Computed values

CCSD(T) with measured sublimation enthalpies gives the reaction IrCp(CO)2(g) + 5/6 O3(g) → Ir(s) + 5/6 CpH(g) + 17/6 CO(g) + 5/6 O2(g) a reaction enthalpy ΔH at T = 298 K of -1.50 eV.

ωB97M-V with measured sublimation enthalpies and rev-vdW-DF2's formation energy of the solid gives the reaction 2 Ni(tmeda)Cl2(g) + 10 Al(CH3)2Cl(g) → Ni2Al3(s) + 7 Al(CH3)Cl2(g) + 2 tmeda(g) + 13 CH3(g) (tmeda: tetramethylethylenediamine) (remark: this method missed its lab check) a reaction enthalpy ΔH at T = 298 K of 18.53 eV.

CCSD(T) with measured sublimation enthalpies and rev-vdW-DF2's formation energy of the solid gives the reaction TaBr5(g) + 3/2 Si3H8(g) → TaSi2(s) + 5/2 SiBr2(g) + 6 H2(g) a reaction enthalpy ΔH at T = 298 K of 1.10 eV.

ωB97M-V with measured sublimation enthalpies and rev-vdW-DF2's formation energy of the solid predicts that the heterogeneous reaction Ni(PF3)4(gas) + SiH2I2(gas) → NiSi(solid) + 4 PF3(gas) + 2 HI(gas) (remark: this method missed its lab check) has a reaction enthalpy ΔH at T = 298 K of 1.11 eV.

ωB97M(2) with measured sublimation enthalpies gives the reaction RuCp2(g) + 10 NH3(g) → Ru(s) + 10 HCN(g) + 15 H2(g) (remark: the same calculation in ωB97M-V missed its lab check) a reaction enthalpy ΔH at T = 298 K of 16.94 eV.

ωB97M-V with measured sublimation enthalpies and rev-vdW-DF2's formation energy of the solid gives the reaction NiCp(NO)(g) + 2/3 Si3H8(g) → NiSi2(s) + 2 C2H2(g) + CO(g) + 5/3 H2(g) + NH3(g) (remark: this method missed its lab check) a reaction enthalpy ΔH at T = 298 K of -1.22 eV.

ωB97M-V with measured sublimation enthalpies predicts that the reaction Rh(acac)(CO)2(g) + 19/2 O3(g) → Rh(s) + 3 CO2(g) + 4 CO(g) + 19/2 O2(g) + 7/2 H2O(g) (acac: acetylacetonate) (remark: this method missed its lab check) has a reaction enthalpy ΔH at T = 298 K of -36.73 eV.

ωB97M(2) with measured sublimation enthalpies and rev-vdW-DF2's formation energy of the solid gives the reaction Ti(CH3)Cl3(g) + 4 Si2Cl6(g) + 2 H2(g) → TiSi2(s) + 6 SiCl4(g) + CH4(g) + 3 HCl(g) (remark: the same calculation in ωB97M-V missed its lab check) a reaction enthalpy ΔH at T = 298 K of -0.21 eV.

ωB97M(2) with measured sublimation enthalpies and rev-vdW-DF2's formation energy of the solid predicts that the reaction 5 MoCl4(g) + 16 SiHCl3(g) → Mo5Si3(s) + 13 SiCl4(g) + 16 HCl(g) (remark: the same calculation in ωB97M-V missed its lab check) has a reaction enthalpy ΔH at T = 298 K of -7.97 eV.

ωB97M(2) with measured sublimation enthalpies and rev-vdW-DF2's formation energy of the solid gives the reaction Sc(MeCp)3(g) + 3/2 [AlCl3]2(g) + 3 H2(g) → Al3Sc(s) + 3 cyclo[C(CH2)CHCHCHCH](g) + 9 HCl(g) (remark: the same calculation in ωB97M-V missed its lab check) a reaction enthalpy ΔH at T = 298 K of 16.77 eV.

ωB97M-V with measured sublimation enthalpies predicts that the reaction Mo(N(CH3)2)4(g) + 4 H2O2(g) → Mo(s) + 8 CO(g) + 16 H2(g) + 2 N2(g) (remark: this method missed its lab check) has a reaction enthalpy ΔH at T = 298 K of -4.13 eV.

CCSD(T) with measured sublimation enthalpies and rev-vdW-DF2's formation energy of the solid gives the reaction 1/2 [RhCl(PF3)2]2(g) + 3/2 Al(C2H5)3(g) → RhAl(s) + 1/2 Al(C2H5)Cl2(g) + 2 PF3(g) + 2 C2H4(g) + 2 C2H6(g) a reaction enthalpy ΔH at T = 298 K of -2.18 eV.